CdI2-type HfS2, substitutional strontium impurity at the hafnium site / HSE06 / shortest Sr–S bond length, q = +2 2.95 angstrom / magnitude of the Sr displacement from its lattice site for defect charge +2 2.16 angstrom / shortest Sr–S bond length, q = 0 2.74 angstrom / magnitude of the Sr displacement from its lattice site for defect charge 0 1.37 angstrom / shortest Sr–S bond length, q = -2 2.78 angstrom / magnitude of the Sr displacement from its lattice site for defect charge -2 0.04 angstrom